First-principles data

## free-electron attachment to vapor-phase InF3(CO) releasing one fluorine atom and leaving InF2(CO)⁻ as a loosely bound adduct of its fragments
PBE0-D3(BJ)//ωB97X-D3(BJ) results
remark: not checked against measurements
0 K thermochemical limit for the reaction: 1.43 eV

## gas-phase DEA reaction NbI4 + e⁻ → NbI3 + I⁻
CCSD(T)//ωB97X-D3(BJ) results
remark: not checked against measurements
0 K thermochemical limit for the reaction: -0.16 eV

## gas-phase dissociative ionization e⁻ + GaMe2(SiMe3) → GaMe(SiMe3) + CH3⁺ + 2 e⁻
PBE0-D3(BJ)//ωB97X-D3(BJ) results
remark: not checked against measurements
0 K thermochemical limit for the reaction: 13.00 eV

## gas-phase dissociative electron attachment e⁻ + NiH(dmap) → NiH⁻ + dmap, dmap: 1-dimethylamino-2-propoxo
r2SCAN-D4//ωB97X-D3(BJ) results
remark: not checked against measurements; a ground state's spin is unsure
0 K thermochemical limit for the reaction: 3.14 eV

## gas-phase ion-pair formation e⁻ + Hmmp → (CH3)2COH⁺ + CH2OMe⁻ (rearranged) + e⁻, parent molecule: 1-methoxy-2-methyl-2-propanol
PBE0-D3(BJ)//ωB97X-D3(BJ) results
remark: not checked against measurements
0 K thermochemical limit for the reaction: 7.77 eV

## gas-phase DEA reaction SiH3Cl + e⁻ → SiH2Cl + H⁻
ωB97M-V//ωB97X-D3(BJ) results
remark: not checked against measurements
0 K thermochemical limit for the reaction: 3.15 eV

## gas-phase dissociative electron attachment e⁻ + MoO2(Me-amd)2 → MoO2(Me-amd) + Me-amd⁻, Me-amd: N,N'-dimethylacetamidinato
PBE0-D3(BJ)//ωB97X-D3(BJ) results
remark: not checked against measurements
0 K thermochemical limit for the reaction: 1.15 eV

## gas-phase dissociative ionization e⁻ + RuEt(CO) → Ru(CO)⁺ + C2H5 + 2 e⁻
B2GP-PLYP-D3(BJ)//ωB97X-D3(BJ) results
remark: not checked against measurements
0 K thermochemical limit for the reaction: 10.19 eV

## gas-phase dissociative ionization e⁻ + W(OMe)3 → W(OMe)2⁺ + OCH3 + 2 e⁻
ωB97M-V//ωB97X-D3(BJ) results
remark: not checked against measurements
0 K thermochemical limit for the reaction: 10.24 eV

## gas-phase reaction e + GeHCl2 → GeHCl + Cl⁺ + 2e
PBE0-D3(BJ)//ωB97X-D3(BJ) results
remark: not checked against measurements
0 K thermochemical limit for the reaction: 15.66 eV

## gas-phase dissociative ionization e⁻ + GeF4(NHMe2) → GeF3(NHMe2)⁺ + F + 2 e⁻
ωB97M-V//ωB97X-D3(BJ) results
remark: not checked against measurements
0 K thermochemical limit for the reaction: 11.79 eV

## gas-phase dissociative electron attachment e⁻ + Ir(Me-amd)(C2H4)2 → Ir(Me-amd)(C2H4)⁻ + C2H4, Me-amd: N,N'-dimethylacetamidinato
r2SCAN-D4//ωB97X-D3(BJ) results
remark: not checked against measurements
0 K thermochemical limit for the reaction: 1.31 eV

## gas-phase dissociative ionization e⁻ + BBr3(thf) → BBr3⁺ + THF + 2 e⁻, thf: tetrahydrofuran
PBE0-D3(BJ)//ωB97X-D3(BJ) results
remark: not checked against measurements
0 K thermochemical limit for the reaction: 10.99 eV

## the gas-phase dissociative ionization e⁻ + SnH3(NCO) → SnH3 + NCO⁺ + 2 e⁻
PBE0-D3(BJ)//ωB97X-D3(BJ) results
remark: not checked against measurements
0 K thermochemical limit for the reaction: 15.55 eV

## dissociative electron ionisation of isolated FeCl(CO) (products: FeCl, CO⁺, 2 e⁻)
PBE0-D3(BJ)//ωB97X-D3(BJ) results
remark: not checked against measurements; a ground state's spin is unsure
0 K thermochemical limit for the reaction: 15.67 eV

## gas-phase dissociative ionization e⁻ + SiHMe3 → SiHMe2 + CH3⁺ + 2 e⁻
CCSD(T)//ωB97X-D3(BJ) results
remark: not checked against measurements
0 K thermochemical limit for the reaction: 13.68 eV